According to rVV10, trigonal In2Al4N3Sb3 in P3m1 has a DOS near EF (about ±0.4 eV) of 0.283 states/eV per atom.